r2SCAN gives Pd6PtZn2 in P4_2/mnm, no. 136 a N(EF) with SOC of 0.97 per eV per atom.